DFT results

MgNi2O4 in I41/amd; HSE06; computed band gap 1.82 eV